Q: What does PET-OMAD-S (machine-learned potential) give for the (100) surface plane of orthorhombic PbSiGe2 (Pmn21) (4.2-Å-thick slab)?
A: The surface energy is 0.65 J/m².

Q: What does RPBE give for the (100) surface plane of orthorhombic intermetallic TaMo2 (Fmmm) (6.3-Å-thick slab) (remark: doubtful: it includes the strain energy of another functional's geometry)?
A: The surface energy is 3.18 J/m².

Q: What does SevenNet-l3i5 (machine-learned potential) give for the (001) surface plane of monoclinic TiGeSi (C2/c) (8.7-Å-thick slab)?
A: The surface energy is 1.43 J/m².

Q: What does r2SCAN give for the (001) surface plane of fcc La (Fm-3m) (20.6-Å-thick slab)?
A: The surface energy is 0.74 J/m².

Task: estimate the PBE result for the (110) surface plane of orthorhombic intermetallic FeCo2Pt (Pmmm) (8.4-Å-thick slab) (remark: doubtful: it includes the strain energy of another functional's geometry).
Answer: surface energy 1.76 J/m²

Task: estimate the PBEsol result for the (11-20) surface plane of rhombohedral In2NAs (R3m) (3.9-Å-thick slab).
Answer: surface energy 0.37 J/m²

Task: estimate the PBE result for the (010) surface plane of orthorhombic intermetallic Ta4V (Fmmm) (9.2-Å-thick slab) (remark: doubtful: it includes the strain energy of another functional's geometry).
Answer: surface energy 2.49 J/m²

Q: What does r2SCAN give for the (11-20) surface plane of trigonal intermetallic Ni2AuIn2 (P3m1) (4.3-Å-thick slab) (remark: doubtful: it includes the strain energy of another functional's geometry)?
A: The surface energy is 1.05 J/m².

Task: estimate the PBEsol result for the (010) surface plane of hexagonal titanium tantalum silicide (TiTaSi2) (P-6m2) (7.3-Å-thick slab).
Answer: surface energy 2.15 J/m²

Q: What does PBE+D4 give for the (110) surface of chalcopyrite CuInS2 (I-42d) (7.9 Å film) (remark: doubtful: it includes the strain energy of another functional's geometry)?
A: The surface energy is 0.65 J/m².

Q: What does PBE give for the (10-10) surface of NiAs-type CrTe (P63/mmc) (14.3 Å film)?
A: The surface energy is 0.43 J/m².

Task: estimate the PET-OMAD-S (machine-learned potential) result for the (11-20) surface plane of rhombohedral In5N2As3 (R3m) (7.9-Å-thick slab).
Answer: surface energy 0.34 J/m²

Q: What does revTPSS give for the (100) surface of HfO2 (P42/nmc) (9.0 Å film) (remark: doubtful: it includes the strain energy of another functional's geometry)?
A: The surface energy is 1.60 J/m².

Q: What does SevenNet-l3i5 (machine-learned potential) give for the (10-11) surface plane of hexagonal barium germanide (BaGe3) (P63/mmc) (7.7-Å-thick slab)?
A: The surface energy is 0.14 J/m².

Q: What does PBEsol give for the (11-20) surface plane of AlB2-type ThAl2 (11.0-Å-thick slab)?
A: The surface energy is 1.58 J/m².

Task: estimate the PBEsol result for the (10-10) surface of Re2N (P63/mmc) (9.8 Å film).
Answer: surface energy 3.06 J/m²

Task: estimate the revPBE result for the (10-10) surface plane of rhombohedral intermetallic PdAu (R-3m) (6.5-Å-thick slab) (remark: doubtful: it includes the strain energy of another functional's geometry).
Answer: surface energy 1.15 J/m²

Task: estimate the PBEsol result for the (11-20) surface plane of rhombohedral KTiPBr (R3m) (5.7-Å-thick slab) (remark: doubtful: the cells may differ in a second way, such as a distortion that only some of them made, so their differences needn't come from the stated change).
Answer: surface energy 0.26 J/m²

Task: estimate the vdW-DF result for the (11-20) surface of GaAlN2 (P3m1) (4.7 Å film) (remark: doubtful: it includes the strain energy of another functional's geometry).
Answer: surface energy 2.20 J/m²

Task: estimate the SCAN result for the (110) surface plane of zinc-blende GaSb (F-43m) (4.3-Å-thick slab) (remark: doubtful: it includes the strain energy of another functional's geometry).
Answer: surface energy 0.49 J/m²

Task: estimate the optB88-vdW result for the (110) surface plane of orthorhombic intermetallic Ru2PtNi (Pmmm) (6.5-Å-thick slab).
Answer: surface energy 2.25 J/m²

Q: What does PW91 give for the (100) surface plane of orthorhombic intermetallic Ni3Fe (Pmmn) (8.0-Å-thick slab) (remark: doubtful: it includes the strain energy of another functional's geometry)?
A: The surface energy is 1.94 J/m².

Experiment gives Ag (Fm-3m) a mean surface energy of 1.14 J/m² (crystal-vapor).
Task: estimate the SCC-DFTB (tight binding) result for the (0001) surface plane of 2H-Ag (19.1-Å-thick slab).
Answer: surface energy 1.08 J/m²

Task: estimate the LDA result for the (100) surface plane of tetragonal intermetallic RhAuPb4 (I422) (10.7-Å-thick slab).
Answer: surface energy 0.74 J/m²